Simulation summary

## Hf3S5Te, sheet
PBEsol results
remark: doubtful
E_vac − E_CBM: 4.96 eV

## WMoTe4, isolated sheet, -2% equibiaxial in-plane strain
PBE0@PBE results
E_vac − E_CBM: 2.94 eV